* FeScZr<sub>2</sub> [#99], neutral zirconium-on-scandium antisite (ZrSc), 32-atom supercell: PBEsol DOS within ~0.4 eV of E<sub>F</sub> 1.089 states/eV per atom
* 1T-ZrTe2 [P-3m1], Sr substituting for Zr, 1 in 9: r2SCAN (remark: doubtful) DOS within ~0.4 eV of E<sub>F</sub> 0.273 states/eV per atom
* Ti5NbCo6 [Immm]: TASK DOS within ~0.4 eV of E<sub>F</sub> 0.782 states/eV per atom
* TiNb8 [I4/mmm], Ta substituting for Nb (next to 6 Nb and 2 Ti), 1 in 24: PBEsol DOS within ~0.4 eV of E<sub>F</sub> 1.449 states/eV per atom